IrNiO4, (010) slab, about 12 Å thick ({110} on the underlying tetragonal axes), with S for the outermost O by GGA-PBEsol -> work function 5.75 eV